Simulation summary

Within BEEF-vdW, tetragonal Ti2Mo2Rh [I4/mmm] is found to have an electronic density of states near the Fermi level (within about 0.2 eV) of 0.468 states/eV per atom.
The (110) surface of TaRh2Ga [P4/mmm] (8.1 Å film) was studied in HSE03+SOC, where its electronic density of states near the Fermi level (within about 0.2 eV) equals 0.602 states/eV per atom.
Within DFT-HSE06, UIrSi3 [I4mm] is found to have an electronic density of states near the Fermi level (within about 0.2 eV) of 0.333 states/eV per atom, a spin polarization near E_F of 24.28 % and a largest atomic spin magnetic moment of 2.169 Bohr magnetons.
The (100) surface of TaCoNi2 [I-4m2] (3.6 Å film) was studied in DFT-r2SCAN, where its electronic density of states near the Fermi level (within about 0.2 eV) equals 1.254 states/eV per atom.